DFT results

When Ba<sub>2</sub>PtAg [Amm2, orthorhombic] is calculated with DFT (r2SCAN), the crystal density is 7.41 g/cm³, the energy relative to competing phases is 39 meV per atom, the cohesive energy is 3.72 eV/atom and the D(E<sub>F</sub>) is 0.59 per eV per atom.
When Sillén-type BaBiO<sub>2</sub>Br [Cmcm, orthorhombic] is calculated with r2SCAN+rVV10, the magnetic moment per atom is 0.0 μB per atom.
When zircon-type ScPO<sub>4</sub> (gap: G0W0) is calculated with the Bethe-Salpeter equation (on r2SCAN's bands, from G0W0's gap), the theoretical excitation energy of the lowest bright exciton (using the G0W0 quasiparticle gap) is 7.12 eV.
When Dy<sub>4</sub>Te<sub>3</sub>S<sub>4</sub> [C2/m, monoclinic] is calculated with DFT (r2SCAN), the enthalpy of formation is -2.0 eV/atom.
We ran r2SCAN+rVV10 on Sr3Sn4Se7 [C2] and found that its theoretical bandgap is 0.9 eV.
We ran DFT-PBEsol on NbN on nitride planes Al·Al·Al·Al·Al·Al·Al on GaN at +0% strain (remark: planes in order from the GaN) and found that its areal carrier density is 14.9 10¹²/cm², its ⟨Φ<sub>B</sub>⟩ is 1.47 eV, its minimum nitride-plane buckling is 0.57 Å, its 2DEG depth is 12.7 Å and its intersubband spacing is 0.321 eV.
We ran DFT-PBEsol on Ba3Ir4Sb4 [I-43m] and found that its volume per atom is 25 Å3/atom.
We ran DFT (r2SCAN) on HfO2: monoclinic HfO2 with 2 Al added, and 2 Hf and 1 O removed, structure 68575a and found that its energy relative to the starting structure is -0.83 eV.